Simulation summary

1. InGaZnO4 (amorphous, low density, 5.24 g/cm³), O atom (neighbours Ga at 2.00 Å (which has 5 O), Zn at 2.03 Å (5 O), Zn at 2.08 Å (4 O), In at 2.10 Å (4 O); 2.91 Å from the defect) at an O vacancy (charge +2; the missing O was bonded to 1 In, 1 Ga and 1 Zn; nearest metals In at 2.6 Å, Zn at 2.9 Å and Zn at 3.4 Å): LAK on r²SCAN geometries (remark: such values missed their lab check; a learned potential made the glass; includes a lasting rearrangement of the glass) quadrupole coupling C_Q of ¹⁷O -2.11 MHz, field-gradient asymmetry η 0.47
2. 4H-SiC(0001) with 1 ML of H (one atop each surface Si), reaction Si-H* + MoO2Cl2 → Si-MoO2Cl* + HCl, slab cell with a surface area of 0.98 nm²: rev-vdW-DF2//r²SCAN+rVV10 (remark: r2SCAN+rVV10 missed its lab check on barriers; a lower path may exist; on the hexagonally stacked one of this polytype's two terraces) activation barrier (from the adsorbed state) 2.57 eV, transition-state energy (relative to the separated reactants) 2.30 eV
3. alpha-Al2O3 (#167), Al vacancy neighboring Cl incorporated on the O sublattice, charge +1, spin 1/2, about C1 symmetry, nucleus: Al with 6 O at 1.82 to 2.01 Å, 1.88 Å from the atom with the most spin: PBEsol on HSE06 geometries (remark: the ground state is unsure; the isotropic part lacks core polarization) isotropic ²⁷Al hyperfine coupling a -10.7 MHz, axial ²⁷Al hyperfine coupling b (A∥ = a + 2b) 1.21 MHz
4. the transition state of the gas-phase ligand exchange PtCl2(CO)2 + SiH2I2 → PtClI(CO)2 + SiH2ClI, singlet path: ωB97X-D3(BJ) Pt-Cl distance (breaking bond) 2.61 Å, Pt-Cl Mayer bond order (breaking bond) 0.36, Si-I distance (breaking bond) 2.51 Å, Si-I Mayer bond order (breaking bond) 0.89, Pt-I distance (forming bond) 2.70 Å, Pt-I Mayer bond order (forming bond) 0.47
5. a free-standing (110) film of 3 cation layers cut from cubic (Fm-3m) HfO2, bare, held to its symmetry: r²SCAN+rVV10 (remark: not checked against measurements) energy of the crystal that it was cut from relative to the bulk monoclinic (P21/c) phase 203.1 meV per cation
6. AlIn3As4 (#215), P incorporated on the Al sublattice, chemically ordered alloy: DFT-HSE06 (remark: a charge may not be stable) zero phonon line (hole capture at charge +1) 0.71 eV, relaxation energy (hole capture at charge +1) 0.22 eV, mean phonon energy (hole capture at charge +1) 22 meV, lower bound on the Huang Rhys factor (hole capture at charge +1) 10.1, classical barrier to nonradiative capture (hole capture at charge +1) 0.26 eV, emission peak if radiative (hole capture at charge +1) 0.48 eV
7. gas-phase cleavage of the parent ion FeOF2⁺ into the fragment ion FeOF⁺ and atomic F: ωB97M-V//ωB97X-D3(BJ) (remark: not checked against measurements; a ground state's spin is unsure; spin-contaminated) dissociation energy at 0 K 2.53 eV
8. NH2/NH-terminated amorphous Si3N4 (4.3 NH2/nm², 4.3 NH/nm²), bis(acetylacetonato)dioxomolybdenum adsorbed on a full inhibitor layer of acetic acid (bound by AcOH + NH2* → C2H3O2* + NH3; 4.3 per nm²), slab cell with a surface area of 1.16 nm²: transition-state theory on ωB97M-V//r²SCAN+rVV10 (remark: not checked against measurements; one patch of a glass that a learned potential made; the slab has a lower form; with estimated vibrations) Arrhenius activation energy of molecular desorption (250 °C) 1.00 eV, log10 of the rate constant of molecular desorption in s⁻¹ (150 °C) 6.7, log10 of the rate constant of molecular desorption in s⁻¹ (250 °C) 9.0, log10 of the rate constant of molecular desorption in s⁻¹ (350 °C) 10.5